formula; symmetry; case; observed; functional; remark; result
Y2CH2; P-3m1; N substituting for C, 1 in 6; -; PET-MAD-S 1.6 (machine-learned potential); -; substitution energy -3.21 eV
ordered WS₁.₅Se₀.₅; Pmn2₁; two-dimensional structure, 2 layers thick; -; rev-vdW-DF2; -; hole mass (harmonic mean over directions) 1.015 m_e
ordered Sr₀.₅Ca₀.₅Mg₂; P6₃mc; -; -; MACE-MPA-0 (machine-learned potential); -; bulk modulus 28 GPa
L10 NiMn; P4/mmm; (110) surface, 12.3 Å film; -; GGA-PBE; -; surface energy 1.74 J/m²
FeCo; P-3m1; nickel-for-cobalt substitution, +1.5% equibiaxial strain parallel to (0001), Ni doping level 12.5%; -; GGA-PBEsol; "not the ground state; doubtful: the cells may be in different spin or electronic states, so their differences needn't come from the stated change"; "density of states within about 0.4 eV of the Fermi level 1.366 states/eV per atom; spin polarisation near the Fermi level 4.00 %; net spin moment of the cell 10.66 μB; largest spin moment on one atom 1.410 μB"
Ga₃SbS₄; I4/mmm; -; -; LDA; doubtful; density of states within about 0.2 eV of the Fermi level 0.461 states/eV per atom
CsFe2As2; I4/mmm; Si substituting for As, 1 in 10; -; GGA-PBEsol; -; "density of states within about 0.4 eV of the Fermi level 0.810 states/eV per atom; spin polarisation near the Fermi level -56.14 %; net spin moment of the cell 8.258 μB; largest spin moment on one atom 1.342 μB"
Fe3Al; Fm-3m; (110) surface, 4.0 Å film; -; LDA; -; work function 4.68 eV
Ca2SnGe; -; (010) film, about 9 Å thick (on the ordered crystal's own axes); -; r²SCAN; -; work function 3.54 eV
rock-salt titanium(IV) carbide; -; -; longitudinal speed of sound 10.12 km/s (ceramic, ultrasonic pulse-echo), transverse speed of sound 6.1 km/s (ceramic, 96% dense, pulse-echo ultrasonic), Debye temperature 940 K (from elastic constants, per gram-atom of alloy); MACE-MPA-0 (machine-learned potential); -; "longitudinal speed of sound in a polycrystal 10.57 km/s; transverse speed of sound in a polycrystal 6.458 km/s; elastic Debye temperature 980.2 K"
CaSr₂AsBr₃; P4/mmm; -; -; GGA-PBEsol; doubtful; "mean electronic relative permittivity 5.131; long-wavelength refractive index (mean over directions) 2.265"
SrBa₂Na₃P₃; Amm2; -; -; r2SCAN+SOC; -; volume 27.4 Å³ per atom